Computed values

Ta3VO10 in #38 by DFT (PBE) -> density ρ 5.315 g/cm³, average nearest-neighbor distance 1.838 Å, unit-cell parameter a 7.100 Å, lattice parameter b 7.080 Å, unit-cell edge length c 9.368 Å, average of the 5 shortest interatomic distances from the V site 1.831 Å